Compound  Space group  Case  Method  Result
Sc4Pt2CuZn(11-20)  R-3m, rhombohedral  d_slab = 6.9 Å  r2SCAN  mean nearest-neighbour distance 2.748 Å; geometric slab thickness excluding atomic radii 4.862 Å; separation of the closest pair of atoms 2.610 Å
Y2ScN3(11-20)  P-3m1, trigonal  d_slab = 8.4 Å  HSE06  mean nearest-neighbour distance 2.234 Å; geometric slab thickness excluding atomic radii 6.695 Å; separation of the closest pair of atoms 2.127 Å
IrIn2  -  (110)-oriented slab, t ≈ 9 Å, outermost In atoms replaced with Zn  PBEsol  mean nearest-neighbour distance 2.573 Å; thickness between the outermost atoms 6.243 Å; minimum distance d_min from a substitution site to any atom in the rest of the slab 2.546 Å
Sr2PdGa3(11-20)  P-6m2, hexagonal  d_slab = 8.7 Å  r2SCAN  mean nearest-neighbour distance 2.721 Å; geometric slab thickness excluding atomic radii 6.669 Å; separation of the closest pair of atoms 2.413 Å